First-principles data

Q: What does r2SCAN give for triclinic RbVOBr₃Cl (P1) (remark: doubtful)?
A: The static dielectric constant is 6.7.

Task: estimate the r2SCAN result for Ca2AuO2Br (R-3m) (-3% biaxial strain in the (0001) plane).
Answer: static dielectric constant 8.2

Task: estimate the PBEsol result for tetragonal CdIn₂S₄ (I4̄2m) (remark: doubtful).
Answer: static dielectric constant 9.9
Experiment gives CdIn2S4 (Fd-3m) a static permittivity of 17.

Q: What does r²SCAN+D4 give for orthorhombic Cs₂Rb₃AgO₂Te (Pmm2)?
A: The static dielectric constant is 8.1.

Task: estimate the PBEsol result for rhombohedral Na₂CaGeCl₆ (R3) (0.5 GPa).
Answer: static dielectric constant 11.2

Task: estimate the r2SCAN result for monoclinic Cs₅F₄Cl (C2/m) (strained +2.25% in shear between [100] and [010]).
Answer: static dielectric constant 10.1

Task: estimate the PBEsol result for cubic AcSCl (F4̄3m) ((111) biaxial strain, ε = -1%).
Answer: static dielectric constant 12.0

Q: What does PBEsol+D4 give for rock-salt ZnO (Fm-3m) (-1.5% uniaxial strain along [111])?
A: The static dielectric constant is 24.3.
In experiments on unstrained ZnO (P63mc), the static permittivity is 9 (300 K, bulk).